Simulation summary

HSE gives L10 iron platinum (P4/mmm, tetragonal) (uniaxially strained by +3% along [100]) (remark: doubtful) an energy relative to the unstrained cell of 8.472 meV/atom.
SevenNet-0 (machine-learned potential) predicts that Ga5N2As2Sb (R3m, rhombohedral) (+2% biaxial strain in (0001), no Poisson relaxation) has an energy relative to the unstrained cell of 6.633 meV/atom and a mean in-plane stress, positive in tension of 2.604 GPa.
r2SCAN+D3(BJ) predicts that YFI2 (P6_3/mmc, hexagonal) ((11-20)-plane biaxial strain: +1.5%) has an energy relative to the unstrained cell of 1.947 meV/atom and a mean in-plane stress, positive in tension of 0.704 GPa.
SevenNet-l3i5 (machine-learned potential) predicts that Sn4GeSi3 (R3m, rhombohedral) (applied [1-100]–[0001] shear of +6.75%) has an energy relative to the unstrained cell of 4.576 meV/atom and a shear stress of 0.861 GPa.